First-principles data

Mn₂Fe₃W(PO₄)₆ in No. 146 | r2SCAN+U | VBM offset between the two spin channels: 0.86 eV | energy separation between the spin-up and spin-down conduction band minima: 0.21 eV
LiAm₂RuO₆ in No. 14 | r²SCAN | VBM offset between the two spin channels: 0.78 eV | energy separation between the spin-up and spin-down conduction band minima: 2.53 eV
YZr9O20 in P1 | r²SCAN | VBM offset between the two spin channels: 0.01 eV | energy separation between the spin-up and spin-down conduction band minima: 3.60 eV
Cs₂Co₂PaO₆ in No. 11 | r2SCAN+U | VBM offset between the two spin channels: 0.29 eV | energy separation between the spin-up and spin-down conduction band minima: 1.33 eV
GdTiO₃ in No. 62 | r2SCAN+U | VBM offset between the two spin channels: 3.08 eV | energy separation between the spin-up and spin-down conduction band minima: 0.56 eV
Rb₂Bi₂PaS₆ in No. 12 | r2SCAN+rVV10 | VBM offset between the two spin channels: 1.81 eV | energy separation between the spin-up and spin-down conduction band minima: 0.03 eV
K₂VF₆ in No. 12 | r2SCAN+U | VBM offset between the two spin channels: 2.74 eV | energy separation between the spin-up and spin-down conduction band minima: 0.71 eV
K₅NpF₉ in No. 36 | r2SCAN+U | VBM offset between the two spin channels: 1.69 eV | energy separation between the spin-up and spin-down conduction band minima: 0.72 eV
Tl₂SrPaBr₈ in No. 10 | r2SCAN+rVV10 | VBM offset between the two spin channels: 1.27 eV | energy separation between the spin-up and spin-down conduction band minima: 0.48 eV
Ba7Rh(BO3)6 in R-3 | r²SCAN | VBM offset between the two spin channels: 0.16 eV | energy separation between the spin-up and spin-down conduction band minima: 2.08 eV
Mg₃₀ZnCoO₃₂ in No. 123 | r2SCAN+U | VBM offset between the two spin channels: 0.27 eV | energy separation between the spin-up and spin-down conduction band minima: 1.03 eV
NiSb₃(PO₄)₆ in No. 146 | r2SCAN+U | VBM offset between the two spin channels: 0.00 eV | energy separation between the spin-up and spin-down conduction band minima: 2.69 eV
ZnVAs₂O₇ in No. 14 | r2SCAN+U | VBM offset between the two spin channels: 0.63 eV | energy separation between the spin-up and spin-down conduction band minima: 0.59 eV
Ce₂P₃N₇ in No. 15 | r²SCAN | VBM offset between the two spin channels: 2.14 eV | energy separation between the spin-up and spin-down conduction band minima: 0.39 eV
Na2SrUS4 in I-4m2 | r²SCAN | VBM offset between the two spin channels: 1.56 eV | energy separation between the spin-up and spin-down conduction band minima: 1.03 eV
FrTiVF6 in Imma | r2SCAN+U | VBM offset between the two spin channels: 5.37 eV | energy separation between the spin-up and spin-down conduction band minima: 0.72 eV
Cs3Ce3PaSe8 in R-3m | r2SCAN+rVV10 | VBM offset between the two spin channels: 0.21 eV | energy separation between the spin-up and spin-down conduction band minima: 0.03 eV
Sc₇V₉O₂₄ in No. 1 | r2SCAN+U | VBM offset between the two spin channels: 2.36 eV | energy separation between the spin-up and spin-down conduction band minima: 0.93 eV
Sr5Fe4WO15 in C2/m | r2SCAN+U | VBM offset between the two spin channels: 0.33 eV | energy separation between the spin-up and spin-down conduction band minima: 1.46 eV
CsTl₂UCl₆ in No. 146 | r2SCAN+U | VBM offset between the two spin channels: 2.44 eV | energy separation between the spin-up and spin-down conduction band minima: 0.04 eV
HgNp(PO₄)₂ in No. 12 | r2SCAN+U | VBM offset between the two spin channels: 0.80 eV | energy separation between the spin-up and spin-down conduction band minima: 0.56 eV
CaCu₃Ge₄O₁₂ in No. 204 | r²SCAN | VBM offset between the two spin channels: 0.11 eV | energy separation between the spin-up and spin-down conduction band minima: 0.44 eV
C₉H₈CuN₄O₃ in No. 2 | r2SCAN+rVV10 | VBM offset between the two spin channels: 0.12 eV | energy separation between the spin-up and spin-down conduction band minima: 0.67 eV
Ce6CoBr10 in P-1 | r2SCAN+rVV10 | VBM offset between the two spin channels: 0.11 eV | energy separation between the spin-up and spin-down conduction band minima: 0.27 eV
Cs4U(SCN)8 in P4/n | r2SCAN+rVV10 | VBM offset between the two spin channels: 1.07 eV | energy separation between the spin-up and spin-down conduction band minima: 0.80 eV
Ac₆MnGe₂S₁₄ in No. 143 | r2SCAN+rVV10 | VBM offset between the two spin channels: 0.50 eV | energy separation between the spin-up and spin-down conduction band minima: 0.07 eV
Sr3Cr2O8 in C2 | r2SCAN+U | VBM offset between the two spin channels: 2.29 eV | energy separation between the spin-up and spin-down conduction band minima: 0.88 eV
Rb2CuCr4O14·2H2O in P-1 | r2SCAN+U | VBM offset between the two spin channels: 0.04 eV | energy separation between the spin-up and spin-down conduction band minima: 0.30 eV
K₂LaCdF₈ in No. 47 | r²SCAN | VBM offset between the two spin channels: 0.00 eV | energy separation between the spin-up and spin-down conduction band minima: 5.26 eV
KTiCl₄ in No. 15 | r2SCAN+U+rVV10 | VBM offset between the two spin channels: 1.73 eV | energy separation between the spin-up and spin-down conduction band minima: 0.65 eV
MnPuF6·3H2O in Cc | r2SCAN+U | VBM offset between the two spin channels: 2.55 eV | energy separation between the spin-up and spin-down conduction band minima: 1.08 eV
C₁₀H₁₄Cd₂Cl₄CuN₄O₈ in No. 2 | r2SCAN+rVV10 | VBM offset between the two spin channels: 0.38 eV | energy separation between the spin-up and spin-down conduction band minima: 0.37 eV